First-principles data

HSE run on Al9BaMn2 (P6/mmm) (remark: doubtful) finished: G_VRH = 51.95 GPa, modulus of elasticity (Hill average) = 123.2 GPa, C11 = 133.9 GPa, C12 = 46.69 GPa, C13 = 25.03 GPa, C33 = 129.4 GPa